DFT results

[r2SCAN+rVV10] rhombohedral BaSnF₆(011̄2)/cubic Si(100) interface, lattice match 3: ideal work of separation = 0.611 J m-2, minimum interfacial distance = 1.80 Å, interface dipole barrier = -1.03 eV